crystal & symmetry & case & functional & surface energy [J/m2] \\
\hline
SrCo2As2(101) surface & I4/mmm & film 3.7 angstroms in thickness & MACE-MPA-0 (machine-learned potential) & 0.99 \\